First-principles data

| formula | space group | case | method | remark | result |
|---|---|---|---|---|---|
| MoO₂Cl₂ on an a-HfO₂ surface with an OH density of 6.7 nm⁻² | - | coverage 0.84 per nm², intact | RPBE-D3//r2SCAN+rVV10 | not checked against measurements; one small patch, and a learned potential made the glass | energy of adsorption, negative when adsorption is favorable -1.18 eV |
| a-SiO₂ (4.1 OH/nm²) | - | reaction O-H* + Hf(MeCp)2Me2 → O-Hf(MeCp)2Me* + CH4 (Hf(MeCp)2Me2 = dimethylbis(methylcyclopentadienyl)hafnium) at a full inhibitor layer of bis(dimethylamino)dimethylsilane (bound by SiMe2(NMe2)2 + H* → SiC4H12N* + C2H7N; 2.1 per nm²), 1.45 nm² cell, gas at 10 Pa | transition-state theory on HSE06-D3(BJ)//r2SCAN+rVV10 | not checked against measurements; one patch of a glass that a learned potential made; the slab has a lower form; with estimated vibrations | kB T² d ln k/dT for the reaction from the adsorbed state at 250 °C 1.76 eV; lg(k/s⁻¹) for the reaction starting from the adsorbed state, 250 °C -5.5; log10(k_−1/s⁻¹) for the reverse step at 250 °C -6.1; log10 of the reactive sticking coefficient at 250 °C -15.6 |
| amorphous MoO₃ with an OH density of 4.1 nm⁻², as a model of native Mo oxide | - | reaction Ru(chd)(CO)3 → Ru(chd)(CO)2* + CO (Ru(chd)(CO)3 = tricarbonyl(1,3-cyclohexadiene)ruthenium), 1.46 nm² cell | r2SCAN+rVV10 | this method missed its lab check on barriers; from a constrained structure, not a true saddle; one patch of a glass that a learned potential made | transition-state level, with the zero of energy at the separated reactants 0.06 eV |
| amorphous InGaZnO4 | - | O atom (bonded to 1 In, 1 Ga and 1 Zn at 1.80 to 2.07 Å), defect-free, quenched sample 8 | DFT-r2SCAN | such values missed their lab check; a learned potential made the glass | ¹⁷O quadrupolar coupling constant C_Q 5.46 MHz; η (EFG) 0.08 |
| reaction TiCpCl2* → TiCl2* + (Cp)* on Al-terminated Al3Ti(110) | - | - | rev-vdW-DF2 | DFT didn't follow the whole path; an earlier saddle may be higher | r(Ti···C) of the scissile bond in the transition structure 3.95 Å; abs(ν_imag) at the TS, rigid slab 66 1/cm; net QTAIM charge on the adsorbate in the transition state -1.15 e; E_ZPE(TS) − E_ZPE(IS) -0.07 eV |
| gas-phase CF₃CH₂I fragmentation yielding CF₃ and CH₂I | - | parent molecule: 1,1,1-trifluoro-2-iodoethane | PBE0-D3(BJ)//ωB97X-D3(BJ) | not checked against measurements | bond dissociation energy at 0 K 3.92 eV |
| reaction HfN* → Hf* + N* on Hf/N-terminated HfN(100) | - | - | optB88-vdW//rev-vdW-DF2 | the same calculation in rev-vdW-DF2 missed its lab check; the program warned about an electronic state | ETS − EIS, with the adsorbed reactant as initial state 3.12 eV |
| β-gallium sesquioxide | C2/m, no. 12 | V_Ga, charge -1, spin 1, on the Ga site with 4 O at a mean 1.84 Å, about C2h symmetry, nucleus: Ga with 6 O at 1.92 to 2.09 Å, 1.97 Å from the atom with the most spin, mean of 4 alike | DD-PBE0 on HSE06 geometries | - | ⁶⁹Ga quadrupolar coupling constant CQ 12.2 MHz; atomic spin population (Voronoi partitioning) -0.006 electrons |